Simulation summary

Task: estimate the DFT-PBE result for Ta2O5 (space group Cmmm) (started as P2/m) (remark: doubtful: it includes the strain energy of another functional's geometry).
Answer: E − E(Cmmm) -0.05 meV per atom

Task: estimate the MACE-MPA-0 (machine-learned potential) result for FeNi2 (space group Fd-3m).
Answer: E − E(Cmmm) 177.3 meV per atom